Calculated properties

[r2SCAN+rVV10] Bi3Ca2In3 (Pmmm): normalized first moment of the occupied Bi 6p projected density of states about EF = -2.69 eV